Computed values

crystal	symmetry	theory	result
CuPdTi₂	I4/mmm	DFT-r2SCAN	average Bader volume of Ti 11.2 Å^3; average Bader volume of Pd 20.9 Å^3; average Bader volume of Cu 15.9 Å^3
CsC₂O₂	C2/m	DFT-r2SCAN	elastic constant C46 -2.6 GPa